Computed values

1. a shorted capacitor of wurtzite ZnO (0001) between Si-ended CoSi2(111) electrodes, 8 cation planes thick, fluorite-type CoSi2 strained to fit the film, abrupt single-domain model, planes counted from the interface that the polarization points away from: r2SCAN+rVV10 (remark: not checked against measurements; an electrode reconstructed) average cation charge from Bader analysis in cation layer 7 1.26 e, average cation charge from Bader analysis in cation layer 8 1.06 e